compound; symmetry; theory; remark; highest-frequency Γ mode without LO–TO splitting [cm-1]
Pt2PdGa; P4/mmm; HSE06; without LO-TO splitting; 226
MgNi5; Cmmm; EAM (force field); without LO-TO splitting; 393